Calculated properties

At the r2SCAN level, Cu2GeScSi (P4/mmm) shows a volume of 15.1 Å³ per atom. According to HSE06, INbO6 (P2_1/c) has a theoretical band gap of 3.16 eV. According to our DFT code (r2SCAN, Freysoldt), fourfold vacancy beside Sr in HfO2 at Δμ(O) = −3 eV has a depth of the first electron of 1.55 eV and a relaxation energy of the first electron of 1.04 eV. According to VASP (PBEsol), Ga-doped Si (1×10¹⁶ cm⁻³) under a strain of +0.3% has a binding energy of 43.2 meV and a rms radius of 2.55 nm. According to PBEsol against the same mixture, YPd2Sb (Fm-3m) (compare: mixture) has an energy in PBEsol above the mixture of its competing phases of 84 meV per atom. According to optB86b-vdW, Al2Ga2S5Se (P2/m) has a net moment of 0.00 μB per atom. According to r2SCAN+rVV10, As3Cd2Cl (C2/c) has an energy of formation of -0.45 eV per atom. At the HSE (33% exact exchange) with charged-cell correction level, lithium-doped ZnO with a dopant concentration of 10^18 cm⁻³, annealed at 800 °C after growth at 1300 °C, an anion share of 1 and a hydrogen partial pressure of 10^0 bar (remark: hydrogen from H2 or its compound with the anion, whichever gives it the lower chemical potential) shows an acceptor level of 0.499 eV. According to r2SCAN+rVV10, against HSE06's band edges, a H interstitial defect in Cs2PdCl4 (cesium tetrachloropalladate(II)) (P4/mmm) has an interstitial hydrogen's donor level below the conduction-band bottom of 1.47 eV, a defect's acceptor level, above the valence-band top of 2.67 eV and a defect's deepest level, from the nearer band edge of 1.47 eV. At the r2SCAN level, Mg2ZrNi2 (I4/mmm) shows a volume of 16.9 Å³ per atom. According to r2SCAN, AsCuGa2S2 (I-4m2) has a net moment of 0.00 μB per atom. At the r2SCAN level, AuI4KO12 (P-1) shows an energy of formation of -0.42 eV per atom. According to r2SCAN, a neutral O vacancy in alpha-zinc pyrovanadate (C2/c) has a change of the net moment by a vacancy of 0.00 μB. At the DFT code (PBEsol) level, Cu: the Cu(100) surface with 1 Cu and 2 Si added, structure 38836c shows an energy from the start of -1.09 eV. At the VASP (HSE06 on PBE+U geometries) level, the arsenic defect in Al2Ga34N36 shows a level above the valence edge of 0.6353 eV, a log10 of the hole capture coefficient of -7.19 cm³/s, a DLTS peak temperature of 313 K and a luminescence energy of 2.46 eV. At the VASP (PBE) level, CoSi2 on Si, type B, 1/3 B in plane 1, doped to 2.5 × 10²⁰ cm⁻³ shows a Fermi level's depth in the slab's own bands of 0.00 eV, a log10 of the n-type contact resistivity of -8.54 Ω cm² and a log10 of the p-type contact resistivity of -9.10 Ω cm². At the r2SCAN level, NaLaTi2O6 (sodium lanthanum titanate) (P2_1/m) shows a volume of 12.2 Å³ per atom. According to r2SCAN+rVV10, Na8HgCd3Br16 (Pm) has a net moment of 0.00 μB per atom. According to r2SCAN, Ni2YZr (P2_1/m) has a volume of 18.2 Å³ per atom. According to an optimally tuned hybrid (PBE-based, with a spin-orbit correction), Ruddlesden-Popper Ba2SnO4 (I4/mmm) has a theoretical excess of the least direct gap over the band gap, by the optimally tuned hybrid of 0.32 eV. At the r2SCAN level, ScNiGa4H (Cmcm) (no spin) shows a density of 6.43 g/cm³, a cohesive energy of 3.52 eV/atom and a states at Fermi level of 0.346 per eV per atom. At the PET-OMat, on slabs that it relaxed and DFT didn't level, LiTa2CS2 (P-3m1) (face: (0 0 1)) shows a mean surface energy of the equilibrium shape, from slabs that a learned potential alone relaxed of 0.60 J/m², a share of the equilibrium shape on its main form of face, from slabs that a learned potential alone relaxed of 70 %, a flatness of the equilibrium shape, from slabs that a learned potential alone relaxed of 1.63, an elongation of the equilibrium shape, from slabs that a learned potential alone relaxed of 1, a sphericity of the equilibrium shape, from slabs that a learned potential alone relaxed of 0.82 and a share of the equilibrium shape on {001}, from slabs that a learned potential alone relaxed of 29 %. According to r2SCAN, AcRu4B4 (P42/n) has an energy of formation of -0.47 eV per atom. At the HSE06 level, Br6GaLa (P2) shows a net moment of 0.00 μB per atom. According to r2SCAN, Nb3Si3Zr2 (P6_3/mcm) has a density of 6.51 g/cm³, an energy above competing phases of 273 meV/atom, a cohesive energy of 6.15 eV/atom and a states at Fermi level of 0.85 per eV per atom. At the VASP (PBEsol with hybrid band edges) level, MoSe2 (dopant: Nb, doping density: 10^20.7/cm³, growth: 1100 °C at anion share 0.72) (remark: in holes, at the solubility limit) shows a log10 of the doping limit per cm³ of 20.77. At the vdW-DF-cx level, BaCl4Ge (C2/c) shows a density of 3.47 g/cm³ and an energy above competing phases of 16 meV/atom. At the r2SCAN+rVV10 level, a (11-1)-oriented FeSSb surface (P2_1/c) (non-spin-polarized) shows a surface energy of 1.41 J/m². According to HSE06, TlCuHfS3 (Cmcm) has a theoretical least direct gap of 1.75 eV. At the DFT code (PBE) level, Ag(100)|MgO|NiO at −1.2% strain shows a work function of 4.31 eV, an ordering energy of 117 meV, a film's stress of -0.581 N/m and a work of separation of 0.381 J/m². According to r2SCAN hyperfine tensors in a cluster-correlation expansion, NV⁻ in 3C-SiC with back Sn at (0, 0, +1)% strain, 2.1% ¹³C and 2.4% ²⁹Si has a Ramsey time T2* of 0.656 µs and a Hahn-echo time T2 of 1.54 ms. According to VASP (PBE), diamond (111) terminated with 2/3 H and 1/3 Br under −2% strain has a grafting energy of 0.320 eV per site and an ionisation potential of 5.03 eV.